DFT results

| crystal | space group | case | functional | remark | result | experiment |
|---|---|---|---|---|---|---|
| W5N6 | P63/mcm | (11-23) surface | r²SCAN+rVV10 | - | work function φ 4.29 eV | - |
| Pr2GeAs | Cmcm | - | r2SCAN meta-GGA | - | bulk modulus K 71 GPa | - |
| Zr5AgPb3 | P63/mcm | - | r2SCAN meta-GGA | - | E_f -0.34 eV per atom | - |
| MoTe2 | P21/m | - | r²SCAN+rVV10 | - | ρ 7.46 g/cm³; energy above the convex hull of competing phases 15 meV/atom; E_coh per atom 3.96 eV per atom; total DOS at the Fermi energy 0.21 per eV per atom | density = 7.67 g/cm³ (β, monoclinic); MoTe2 (P63/mmc): cohesive energy = 4.05 eV per atom (heats of formation) |
| tetragonal Ta3Se | P4/nmm | - | phonons alone in r²SCAN, at 300 K | - | electron mean free path λ at 300 K (r2SCAN) 5.0 nm | - |
| orthorhombic Sr4Rh | Cmce | - | r²SCAN+rVV10 | - | net magnetization 0.00 μB/atom | - |
| LiSrSb2 | Pnma | - | r²SCAN+rVV10 | - | ρ 4.92 g/cm³; energy above the convex hull of competing phases 84 meV/atom; E_coh per atom 3.07 eV per atom; total DOS at the Fermi energy 0.27 per eV per atom | - |
| tetragonal Ag4Zn3 | I4/mmm | (105) surface plane | r2SCAN meta-GGA | - | work function φ 4.41 eV | - |
| tetragonal CdZnGe2P4 | I-4 | (101) surface plane | r²SCAN+rVV10 | - | specific surface energy 0.94 J m⁻² | - |
| Sr2SnSe4 | Ama2 | - | r²SCAN+rVV10 | - | E_f -1.54 eV per atom | - |
| tetragonal Zn2GeSe4 | I-42m | - | r2SCAN meta-GGA | - | a-axis lattice thermal conductivity at 300 K (r2SCAN, phonon BTE) 5.65 W/mK; b-axis κ_l at T = 300 K obtained by solving the BTE with the r²SCAN functional 5.65 W/mK; lattice thermal conductivity along [001] at 300 K obtained by solving the BTE with r2SCAN force constants 9.23 W/mK; Λ_50 at 300 K (phonon BTE, r2SCAN) 86.9 nm; average LTC at 300 K excluding isotope scattering, from r2SCAN Boltzmann transport calculations 7.05 W/mK; four-phonon (4ph) share of scattering among the phonons responsible for heat transport at 300 K from the Peierls–Boltzmann equation in r2SCAN 9.3 % | - |
| monoclinic Tb(SH)S | P2_1/m | - | r²SCAN+rVV10 | 4f moments left out | net magnetization 0.00 μB/atom | - |
| tetragonal (H3O)2TiF6 | P4_12_12 | (112) surface plane | r²SCAN+rVV10 | perhaps lowered by a distortion | specific surface energy 0.22 J m⁻² | - |
| orthorhombic MnTa3Se8 | Imm2 | - | r²SCAN+rVV10, with independent particles | - | k (film, λ = 365 nm) 1.54; n_film(365 nm) 2.96 | - |
| rhombohedral ZnAlAsS | R3m | temperature: 300 | HSE06 hybrid DFT | - | largest principal value of the lattice thermal conductivity tensor at 300 K (HSE06, phonon BTE) 17.91 W/mK; average lattice thermal conductivity without isotope scattering at 300 K from the Boltzmann transport equation using HSE06 18.44 W/mK; τ_4ph⁻¹/τ_tot⁻¹ for heat-carrying phonons at T = 300 K (HSE06, Boltzmann equation) 11.0 %; cutoff MFP giving half of the total lattice thermal conductivity at 300 K by the BTE with the HSE06 hybrid functional 188.3 nm; lattice thermal conductivity along the a axis at 300 K from the Boltzmann transport equation with HSE06 17.91 W/mK; lattice thermal conductivity κ_b at 300 K from HSE06 BTE calculations 17.91 W/mK | - |
| CsCl-type Mg0.5Hg0.5 | - | - | the Boltzmann equation for a metal (r²SCAN, scaled by Ziman's formula, with PBEsol's spin-orbit correction) | - | phonon-limited resistivity at 77 K from the Ziman formula (r2SCAN, including any spin-orbit correction) 2.23 micro-ohm cm | - |
| tetragonal ordered Ge0.5Si0.5O2 | I-4 | - | r2SCAN meta-GGA | - | ρ 2.98 g/cm³; energy above the convex hull of competing phases 50 meV/atom; E_coh per atom 5.69 eV per atom | - |
| orthorhombic CuGeAsTe | I2_12_12_1 | temperature: 300 | Boltzmann equation in r²SCAN+rVV10 | without scattering by electrons | κ_l,avg (300 K, phonon BTE, r2SCAN) 9.50 W/mK; κ_lat along the lowest-conductivity axis (T = 300 K, r2SCAN+rVV10) 8.63 W/mK; lattice thermal conductivity anisotropy κ_max/κ_min at 300 K (dispersion-corrected r2SCAN) 1.18 | - |
| Cu2MgGeSe4 | I-42m | - | strained cells' levels (r²SCAN, without spin-orbit coupling) | - | electron DP constant 5.0 eV | - |
| monoclinic BaMn2O4 | P2_1/m | - | r²SCAN+U | - | computed lowest direct bandgap 1.67 eV | - |
| trigonal MnFeAl | P-3m1 | no spin | r²SCAN+rVV10 | - | E_f 0.16 eV per atom | - |
| monoclinic Ba2Ca(BO3)2 | C2/m | - | r2SCAN meta-GGA | - | shear modulus of elasticity 38 GPa; Young's modulus (Y) 99 GPa | - |
| monoclinic Ca4Ni2RuC5 | C2 | - | DFT (PBEsol) | - | room-temperature resistivity 103.1 micro-ohm cm | - |
| hexagonal Sb2Te | P-3m1 | - | r²SCAN+rVV10 | - | net magnetization 0.00 μB/atom | - |
| zinc-blende BeS | - | - | r2SCAN meta-GGA | - | hydrostatic piezoelectric coefficient d_h 0.0 pC/N; max. piezoelectric shear coefficient d_shear 2.7 pC/N; k²_max (thickness-shear mode) 1.0 %; figure of merit for sensing in a substrate-clamped film 3.8 GV/m | - |
| monoclinic Cu2Al2TeS3 | C2 | temperature: 600, carriers: holes, doping: 19 | r2SCAN meta-GGA | - | p-type power factor anisotropy at 600 K (AMSET, best-axis peak over worst-axis value at the same doping) 1.3; figure of merit zT at 600 K and optimal hole doping, using an assumed value of κ_l 0.44; hole deformation potential 0.8 eV; ion-clamped dielectric constant passed to AMSET 6.7; total (electronic + ionic) dielectric constant passed to AMSET 8.8; effective polar optical phonon energy ħω_po 48 meV | - |
| orthorhombic La3SiN | Pnma | - | r2SCAN meta-GGA | - | spectral width of the hyperbolic region 0.00 eV; CIELAB chroma 5; perceptual lightness L* 73; a* (redness/greenness) 0.00; b* component in CIE L*a*b* color space 5; lowest plasma energy ħω_p over all polarisations 1.98 eV | - |
| trigonal BaGeTeO6 | P312 | - | r²SCAN+U | - | computed lowest direct bandgap 4.09 eV | - |
| tetragonal TaW4 | I4/m | - | r2SCAN meta-GGA | - | shear modulus of elasticity 137 GPa; Young's modulus (Y) 355 GPa | Ta0.2W0.8 (alloy, Im-3m): Young's modulus = 321 GPa (polycrystal, powder metallurgy, read from smoothed curve) |
| hexagonal LuTa7O19 | P-6c2 | - | r²SCANh | - | net magnetization 0.00 μB/atom | - |
| monoclinic Cu3AsSe2S2 | C2 | - | r2SCAN meta-GGA | - | ρ 5.14 g/cm³; energy above the convex hull of competing phases 24 meV/atom; E_coh per atom 3.42 eV per atom; total DOS at the Fermi energy 0.14 per eV per atom | - |
| Hf2Cr2C3 | C2/m | - | r²SCAN, Reuss's bound at 300 K | - | bulk modulus (Reuss bound) at 300 K calculated with r²SCAN 180.4 GPa | - |